Computed values

* Bi diffusion in the Σ9 symmetric tilt grain boundary of fcc Cu with (221) boundary plane and [1-10] tilt axis: PBEsol (remark: the same calculation in r2SCAN missed its lab check; may depend on the cell's width) Ea along [11-4], with any defect formation energy included 1.83 eV, activation energy difference relative to bulk diffusion, along the easiest direction -0.47 eV, ΔQ + E_seg for the direction of lowest activation energy, with ΔQ = Qgb − Q_bulk -1.63 eV
* amorphous GeO2, reaction Ge-O + H2O → Ge-OH + H-O of one molecule with one Ge-O bond, at one 1.76 Å bond picked as typical, with the attacked Ge bonded to 4 O, and the leaving O to 2 Ge at an angle of 126° to the bond: rev-vdW-DF2 on r²SCAN+rVV10 geometries (remark: barely checked against measurements; a learned potential made the glass; probably about 0.2 eV too low, to judge by coupled cluster on molecules; the highest of 2 saddles) transition state energy ETS (referenced to the free gas and pristine glass) 0.83 eV
* AlMe2Cl adsorbed on Si(100)-(2×1), with one NH2 and one H on each dimer, and every NH2 on the same side of the row, adsorbed as the whole molecule, 0.85 per square nanometre: r²SCAN+rVV10 (remark: not checked against measurements) Ead with ½ E([AlMe2Cl]2) as the gas-phase reference -0.91 eV
* isolated neutral Sr–Sn diatomic system, most stable electronic state found: scalar-relativistic r²SCAN highest occupied orbital eigenvalue εH at 0.7 Å -3.10 eV, highest occupied orbital eigenvalue εH at 0.8 Å -3.84 eV, highest occupied orbital eigenvalue εH at 0.9 Å -3.86 eV, highest occupied orbital eigenvalue εH at 1 Å -3.87 eV, highest occupied orbital eigenvalue εH at 1.1 Å -3.84 eV, highest occupied orbital eigenvalue εH at 1.2 Å -3.77 eV
* the aqueous conversion of [FeCl2(OH)(H2O)2] (distorted trigonal bipyramidal, sextet) to [FeCl2(OH)(H2O)] (tetrahedral, sextet), balanced by liquid water: LC-ωPBE-D3(BJ)/SMD//B3LYP-D4 with no outer waters (remark: not checked against measurements) standard-state Gibbs free energy change (25 °C) -5.4 kJ mol⁻¹
* the reaction H2* → 2 H* on Ir(111) precovered with 16.5 Si per nm², 1.03 nm² cell: optB88-vdW//rev-vdW-DF2 (remark: the same calculation in rev-vdW-DF2 missed its lab check on clean surfaces' barriers; the layer has a lower arrangement that the search missed; the layer is metastable; the clean surface's value is doubtful; it binds differently on the clean surface) transition-state destabilisation relative to the clean surface, both energies referenced to the gas (positive = less stable) 0.60 eV
* gallium arsenide (GaAs), Al_i center: r²SCAN with HSE06 band edges + a hydrogenic model with r²SCAN's band mass (remark: a lower state may be missing; the guest may have taken a host atom's site; spin-orbit coupling matters here, and is left out) charge-state transition level (1+/0) referenced to the VBM 1.35 eV, charge-state transition level (1+/0) under the CBM 0.01 eV
* an isolated pair of neutral Au atoms, lowest electronic state found, relative to the separate atoms: scalar-relativistic MP2 (remark: not checked against measurements) interatomic potential at 2.4 Å -2.460 eV
* interstitial H near the Si3N4/Si(001) interface, host a-Si3N4, depth from interface 2: 4.3 Å, bonded neighbors: 1 N at q = +1, 1 Si at q = -1: r²SCAN (remark: one site in one model; the same calculation in HSE06 missed its lab check) ε(+1/-1) − E_VBM, Si 0.70 eV
* uncharged aqueous species [Sb(C6H6O7)(OH)], distorted seesaw, singlet, ligand bound by 1 alcohol O and 2 carboxyl O, protonated at carboxyl O ×2; ligand, in any protonation state: citrate: ωB97M-V/SMD//B3LYP-D4 with no outer waters energy of the highest occupied molecular orbital -10.209 eV, lowest virtual orbital energy εL (possibly a diffuse state) 0.390 eV, implicit solvation energy -127.5 kJ mol⁻¹, dipole moment μ 8.15 D
* ZrCuSiP (P4/nmm, No. 129), r2SCAN lattice parameters and atomic positions: LAK + Boltzmann transport with a constant relaxation time (remark: the same calculation in r2SCAN missed its lab check on Hall coefficients for a constant mean free path; a component's sign depends on the scattering that is assumed; so anisotropic that a polycrystal's value can lie far from the mean) 295 K ordinary Hall coeff. (low field, B along a, − for electrons, + for holes) -8.40 ×10⁻¹⁰ m³/C, ordinary weak-field Hall coefficient at 295 K with the field along the c axis (negative for electron-like carriers) 3.56 ×10⁻¹⁰ m³/C, orientationally averaged weak-field ordinary Hall coefficient at 295 K -4.42 ×10⁻¹⁰ m³/C
* zirconium nitride (ZrN) (Fm-3m, No. 225), Al diffusing by the vacancy mechanism, replacing zirconium, with a zirconium-site vacancy as its partner: PBEsol on r²SCAN geometries (remark: not checked against measurements) binding energy of the solute–vacancy pair (positive values mean binding) 0.27 eV
* gas-phase dissociative ionization e⁻ + Hf(OiPr)2 → Hf(OiPr)⁺ + OiPr + 2 e⁻: ωB97M-V//ωB97X-D3(BJ) (remark: not checked against measurements) thermodynamic threshold (T = 0 K) 11.16 eV
* clean m-HfO2(-111), surface Hf atom (bonded to 6 O, and to O of the adsorbate; 1.4 Å below the adsorbate-free surface's top heavy atom; one of 2 alike) beside reacted acetic acid (split into C2H3O2 (on Hf) and H (on O)), coverage = 0.76/nm2: r²SCAN ΔSCF on r²SCAN+rVV10 geometries (remark: its lab check passed, but had no case like this; its calibration, in a metal, may not carry over; other products may be lower; less sure for a transition metal in a compound) Hf 4f7/2 XPS peak position on a binding-energy scale zeroed at the adsorbate-free surface's vacuum level and calibrated with one measured line 21.56 eV
* the reaction Nb(CH3)3Cl2* + H* → Nb(CH3)2Cl2* + CH4* on Si-terminated NbSi2(10-12): r²SCAN+rVV10//rev-vdW-DF2 (remark: the same calculation in rev-vdW-DF2 missed its lab check) activation barrier from reactants adsorbed at infinite separation 0.99 eV
* Si0.5Ge0.5(100)-(2×1), with one F on each dimer atom, etch step F2(g) → F (on a further Si and a further Ge) + F (on its neighbour Ge), with the surface's Si-Ge parted (the first reaction of F2 near the Ge-Ge back bond of (*Ge)2(*SiF)GeF), 1.22 nm² cell: rev-vdW-DF2//r²SCAN+rVV10 (remark: r2SCAN+rVV10 missed its lab check on barriers; another bond may react more easily; one random arrangement of the alloy) Ea from the adsorbed state 0.02 eV, transition-state energy relative to the separated reactants -0.17 eV, Eb,rev 4.69 eV, overall barrier (largest rise from any state to a later one) 0.02 eV
* clean W(110) compared with amorphous SiO2 with an OH density of 4.1 nm⁻², initial uptake of tricarbonyl(trimethylenemethane)ruthenium after the inhibitor acetylacetone (enol) (100 Pa; a layer with a one-molecule gap in each cell wherever it stays), precursor pressure of 10 Pa: transition-state theory on rev-vdW-DF2//r²SCAN+rVV10 (no better than guessing on published processes) (remark: this method missed its lab check on sticking probabilities; first steps on ideal surfaces, not a film's selectivity; one patch of a glass that a learned potential made; the limits are for a further step that takes 1 s or no time; the reference surface relaxed to a lower form; the slab has a lower form; this approach missed its lab check on selectivity; uptake on W(110) may be too high) lower estimate of log10 of the relative uptake rate, W(110) vs. SiO2, at T = 250 °C 7.9, lower estimate of log10 of the relative uptake rate, W(110) vs. SiO2, at T = 350 °C 7.5, upper end of the range of log10(rate on W(110) / rate on SiO2) for uptake at 250 °C 10.3, upper end of the range of log10(rate on W(110) / rate on SiO2) for uptake at 350 °C 11.6
* amorphous In-Ga-Zn oxide (In:Ga:Zn = 2:1:1), O atom (bonded to 2 In and 2 Zn at 1.94 to 2.10 Å), defect-free, quenched sample 4: HSE06 on r²SCAN geometries (remark: such values missed their lab check; a learned potential made the glass) oxygen-17 quadrupolar coupling C_Q 1.85 MHz
* second intermediate in the aqueous cleavage of the Si-Sb bond of SiH2(OH)-SbH2 (a cluster model of antimony-doped silicon) by HF2⁻, 3 further explicit waters, etchant at 1 mol/L, associative path; at this point: with the bond broken and a new group on the center: ωB97M-V/SMD//B3LYP-D4 partial charge on the central Si from IAO population analysis 1.44 e, IAO atomic charge on the departing Sb atom -0.55 e, Wiberg bond order of the new Si–F bond 0.60
* diniobium nitride (Nb2N) (P-31m, No. 162), Ru diffusing by the vacancy mechanism, replacing niobium, with a niobium-site vacancy as its partner: RPBE on r²SCAN geometries (remark: not checked against measurements; a structure wasn't relaxed in its final electronic state; activation energies built on it missed their lab check) in-plane migration barrier, (001) plane 2.83 eV, Em (3D), upper bound 3.32 eV, energy of the highest solute–vacancy exchange transition state above the lowest-energy solute–vacancy pair 2.83 eV
* gaseous AlH(NEtMe2), name: (ethyldimethylamine)hydridoaluminium: binary-encounter-Bethe (BEB) theory on Hartree-Fock orbitals with an ωB97M-V threshold (remark: not checked against measurements) electron-impact total ionization cross section (TICS) at 8 eV 1.06 Å², electron-impact total ionization cross section (TICS) at 10 eV 2.32 Å², electron-impact total ionization cross section (TICS) at 12 eV 3.39 Å², electron-impact total ionization cross section (TICS) at 15 eV 4.98 Å², electron-impact total ionization cross section (TICS) at 20 eV 8.38 Å², electron-impact total ionization cross section (TICS) at 30 eV 13.2 Å²
* beryllium oxide (BeO) (P63mc, No. 186), deformation-type intrinsic stacking fault (I2) on (0001), εzz = +3% (z ∥ plane normal), enthalpy at the corresponding fixed σzz: PBEsol on r²SCAN geometries (remark: not checked against measurements) fault energy per unit area 58.5 mJ/m²
* Ru(C2H5)Cp(CO)2 adsorbed on Ru(0001) precovered with 10.1 O per nm², supercell area of 1.59 nm²: optB88-vdW//rev-vdW-DF2 (remark: the same calculation in rev-vdW-DF2 missed its lab check on clean surfaces) adsorption energy ΔE_ads (exothermic negative) -1.17 eV, coverage-induced change in adsorption energy from the clean surface (positive if weaker) 1.47 eV
* the gas-phase ligand exchange SiF4 + AlH(CH3)2 → SiHF3 + Al(CH3)2F: r²SCAN-D4//ωB97X-D3(BJ) (remark: not checked against measurements) enthalpy change at 298 K from the separated reactants to the singlet activated complex of step 1 of 2 -21.0 kJ mol⁻¹
* InGaZnO4 (amorphous), Ga atom (neighbours O at 1.86, 1.87, 1.92 and 1.93 Å; nearest metal Zn at 2.98 Å; 2.33 Å from the defect) at an O vacancy (charge +2; the missing O was bonded to 2 Ga and 1 Zn; nearest metals Ga at 2.3 Å, Zn at 2.6 Å, Ga at 3.0 Å, Ga at 3.4 Å and Zn at 3.4 Å): r²SCAN (remark: not checked against measurements; a learned potential made the glass; without the cell's charged background, about 0.2 eV higher per unit of positive charge; with the core hole its sign may differ) initial-state Ga 1s binding energy relative to the average for gallium in the defect-free film 0.78 eV, Ga 1s BE shift (initial state only, same atom, defective minus pristine) 0.82 eV
* aqueous cleavage of the B-N bond of B(OH)2-NHBH2 (a cluster model of boron nitride) by water, microsolvated by 3 additional waters, in pure water, associative channel: ωB97M-V/SMD//B3LYP-D4 (remark: this method missed its lab check) electronic energy ΔE of the prereaction complex referenced to the free reactants -25.8 kJ mol⁻¹, electronic energy change from the separated reactants to the first transition state (forming the B-O bond) 3.6 kJ mol⁻¹, relative electronic energy of the adduct intermediate (separated reactants set to zero) -0.9 kJ mol⁻¹, second-transition-state electronic energy ΔE measured from the isolated reactants (B–N bond scission accompanied by 4 H transfers) 65.6 kJ mol⁻¹, ΔE_elec of the product complex vs. separated reactants -55.3 kJ mol⁻¹
* AuAl (P21/m), r2SCAN structure, axes b < a < c: LAK average Fermi velocity 11.8 ×10⁵ m/s
* the gas-phase dissociation TiF3(NH3)⁺ → TiF3⁺ + NH3: ωB97M-V//ωB97X-D3(BJ) (remark: not checked against measurements) 0 K dissociation energy 3.18 eV
* TiO2/HfO2 superlattice (rutile phase, (100) stacking), alternating 3 and 1 cation layers, zero stress, space group P2, axes of the ideal rutile cell: LDA (remark: not checked against measurements; undoped rutile TiO2 comes out much too soft) average polar displacement of Ti along a 0.000 Å, mean Ti polar displacement along the b axis 0.000 Å, mean Ti polar displacement ⟨uc⟩ 0.087 Å
* Hf(NMe2)4 adsorbed on β-Si3N4(0001) with 6.0 OH and 6.0 NH per nm², adsorbed as the whole molecule, 0.67 per square nanometre: r²SCAN+rVV10 (remark: the surface is metastable, as it has a lower form; at best metastable, as a reacted form is lower in r2SCAN+rVV10) adsorbate net charge from Bader analysis 0.14 e, change in vacuum level on adsorption -1.25 eV
* dehydrated amorphous SiO2 with strained, exposed Si sites and 1.4 free OH/nm², surface Si atom (bonded to H and 3 O; 1.4 Å below the adsorbate-free surface's top heavy atom) beside reacted SiH3(NiPr2) (split into C6H16NSi (on O) and H (on Si)), coverage = 0.69/nm2: r²SCAN ΔSCF on r²SCAN+rVV10 geometries (remark: its lab check passed, but had no case like this; one small patch, and a learned potential made the glass; the surface is metastable, as it has a lower form; other products may be lower) Si 2p3/2 XPS peak position on a binding-energy scale zeroed at the adsorbate-free surface's vacuum level and calibrated with one measured line 108.45 eV, Si 2p3/2 chemical shift referenced to the substrate's own Si 2p3/2 line -0.36 eV, initial-state contribution to the Si 2p3/2 core-level shift relative to the substrate peak -0.38 eV, Si 2p3/2 core-level shift from the substrate line (final-state part only) 0.02 eV
* one copper atom incorporated on the silicon sublattice of NiSi at 4.9 Å below the Ni/Si-terminated (111) face, axes chosen so that b < a < c: rev-vdW-DF2 (remark: this method missed its lab check on pure metals) substitutional formation energy E_form (Cu supplied by solid copper, Si removed to solid silicon) 1.23 eV